Computed values

We ran r2SCAN meta-GGA on Ba8Sr6Ir (R-3) and found that its a-axis lattice constant is 11.80 Å, its lattice parameter c is 21.84 Å, its mass density is 3.435 g/cm³, its average nearest-neighbor distance ⟨dNN⟩ is 3.742 Å and its shortest interatomic distance is 3.036 Å.
We ran r2SCAN meta-GGA on In_Cd in MgCdHg2Te4 (P-42m) (1 of 4 replaced) and found that its a-axis lattice constant is 6.588 Å, its lattice parameter c is 6.549 Å, its mean distance between the dopant and its 4 nearest neighbours is 2.854 Å and its relative change in mean atomic volume is 1.496 %.
When La2Mn3RhP4 (P-4m2) is calculated with r2SCAN meta-GGA, the a-axis lattice constant is 3.927 Å and the lattice parameter c is 10.73 Å.
When KLaFe2O6 (P4/mmm) is calculated with r2SCAN meta-GGA, the a-axis lattice constant is 3.841 Å and the lattice parameter c is 7.666 Å.